{"compound": "HgZn₂Te₃", "space_group": "P3m1", "method": "PET-OMAD-S (machine-learned potential)", "Hill shear modulus [GPa]": 17.51, "aggregate Young's modulus Y (VRH) [GPa]": 46.59, "C11 [GPa]": 71.71, "C12 [GPa]": 32.39, "C13 [GPa]": 30.30, "C33 [GPa]": 83.06}
{"compound": "Pt₈PdAu₃", "space_group": "C2/m", "method": "MACE-MPA-0 (machine-learned potential)", "Hill shear modulus [GPa]": 45.28, "aggregate Young's modulus Y (VRH) [GPa]": 126.3, "ω_max(Γ) of the simulation cell [cm⁻¹]": 176.4, "Pt₂Pd–Pt₂Au mixing energy (I4/mmm endmembers as reference) [meV atom⁻¹]": -0.664, "Poisson's ratio from the Hill-averaged bulk and shear moduli": 0.395, "polycrystalline longitudinal elastic wave velocity vl [km/s]": 3.676}
{"compound": "PoAlGaS₄", "space_group": "I4̄", "method": "PET-MAD-S 1.6 (machine-learned potential)", "Hill shear modulus [GPa]": 21.11, "aggregate Young's modulus Y (VRH) [GPa]": 48.57, "ω_max(Γ) of the simulation cell [cm⁻¹]": 473.6, "Poisson's ratio from the Hill-averaged bulk and shear moduli": 0.150, "polycrystalline longitudinal elastic wave velocity vl [km/s]": 3.494, "polycrystalline shear wave velocity [km/s]": 2.241}
{"compound": "Te₄As₃PSe₂", "space_group": "Cm", "method": "PET-OMAD-S+D3(BJ) (machine-learned potential)", "Hill shear modulus [GPa]": 25.44, "aggregate Young's modulus Y (VRH) [GPa]": 66.18, "ω_max(Γ) of the simulation cell [cm⁻¹]": 267.5, "Poisson's ratio from the Hill-averaged bulk and shear moduli": 0.301}